DFT results

## reaction of PtF$_{6}$ gas with 3 HCHO gas to form solid platinum, 3 CO(g) and 6 HF(g)
RPBE//rev-vdW-DF2 results
remark: this method missed its lab check, putting depositions too far uphill
ΔE$_{elec}$ of reaction: -7.53 eV
Δ$_{r}$G at 200 °C, p$_{i}$ = 1 bar for every gas: -10.95 eV
Δ$_{r}$G at 300 °C, p$_{i}$ = 1 bar for every gas: -11.64 eV
Δ$_{r}$G at 400 °C, p$_{i}$ = 1 bar for every gas: -12.33 eV

## reaction Cu(hfac)(vtms)(g) + 3/2 (CH3)3CNH2(g) → Cu(s) + 1/2 Hhfac(g) + vtms(g) + 3/2 CH3C(CH2)CH3(g) + 3/2 HCN(g) + CO(g) + 3 HF(g), Hhfac: hexafluoroacetylacetone (enol), hfac: hexafluoroacetylacetonate, vtms: vinyltrimethylsilane, SiC5H12
RPBE//rev-vdW-DF2 results
remark: this method missed its lab check, putting depositions too far uphill
ΔE$_{elec}$ of reaction: 2.27 eV
Δ$_{r}$G at 200 °C, p$_{i}$ = 1 bar for every gas: -2.87 eV
Δ$_{r}$G at 300 °C, p$_{i}$ = 1 bar for every gas: -3.83 eV
Δ$_{r}$G at 400 °C, p$_{i}$ = 1 bar for every gas: -4.79 eV

## reaction Ni(EtCp)2(g) + 2 SiH3N(CH3)2(g) → NiSi2(s) + 2 cyclo[C(CHCH3)CHCHCHCH](g) + 2/7 cyclo[C(CCH2)CHCHCHCH](g) + 2 HCN(g) + 57/7 H2(g)
optB88-vdW//rev-vdW-DF2 results
remark: this method missed its lab check, putting depositions too far uphill
ΔE$_{elec}$ of reaction: 6.18 eV
Δ$_{r}$G at 200 °C, p$_{i}$ = 1 bar for every gas: -1.01 eV
Δ$_{r}$G at 300 °C, p$_{i}$ = 1 bar for every gas: -2.20 eV
Δ$_{r}$G at 400 °C, p$_{i}$ = 1 bar for every gas: -3.42 eV

## reaction Ni(CH2CHCH2)Cp(g) + (CH3)2NNH2(g) → Ni(s) + 8/3 CH3CHCH2(g) + 2 HCN(g)
r2SCAN+rVV10//rev-vdW-DF2 results
remark: this method missed its lab check, putting depositions too far uphill
ΔE$_{elec}$ of reaction: 0.96 eV
Δ$_{r}$G at 200 °C, p$_{i}$ = 1 bar for every gas: -1.57 eV
Δ$_{r}$G at 300 °C, p$_{i}$ = 1 bar for every gas: -2.05 eV
Δ$_{r}$G at 400 °C, p$_{i}$ = 1 bar for every gas: -2.52 eV

## reaction MoOCl4(g) + 3 SiH3N(CH3)2(g) → MoSi2(s) + SiCl4(g) + 3 CH3NCH2(g) + 5 H2(g) + H2O(g)
r2SCAN+rVV10//rev-vdW-DF2 results
remark: this method missed its lab check, putting depositions too far uphill
ΔE$_{elec}$ of reaction: 0.43 eV
Δ$_{r}$G at 200 °C, p$_{i}$ = 1 bar for every gas: -3.48 eV
Δ$_{r}$G at 300 °C, p$_{i}$ = 1 bar for every gas: -4.18 eV
Δ$_{r}$G at 400 °C, p$_{i}$ = 1 bar for every gas: -4.89 eV

## reaction Mo(N(CH3)2)4(g) + 32/13 BH3(g) → Mo(s) + 32/13 BH2N(CH3)2(g) + 8/13 HN(CH3)2(g) + 6/13 N2(g) + 24/13 CH4(g)
rev-vdW-DF2 results
remark: this method missed its lab check, putting depositions too far uphill
ΔE$_{elec}$ of reaction: -6.74 eV
Δ$_{r}$G at 200 °C, p$_{i}$ = 1 bar for every gas: -7.76 eV
Δ$_{r}$G at 300 °C, p$_{i}$ = 1 bar for every gas: -8.00 eV
Δ$_{r}$G at 400 °C, p$_{i}$ = 1 bar for every gas: -8.24 eV

## reaction ZrCp2Cl2(g) + 17/2 SiH2Cl2(g) → ZrSi2(s) + 13/2 SiCl2(g) + 5 C2H4(g) + 1/2 H2(g) + 6 HCl(g)
RPBE//rev-vdW-DF2 results
remark: this method missed its lab check, putting depositions too far uphill
ΔE$_{elec}$ of reaction: 13.52 eV
Δ$_{r}$G at 200 °C, p$_{i}$ = 1 bar for every gas: 7.26 eV
Δ$_{r}$G at 300 °C, p$_{i}$ = 1 bar for every gas: 5.95 eV
Δ$_{r}$G at 400 °C, p$_{i}$ = 1 bar for every gas: 4.66 eV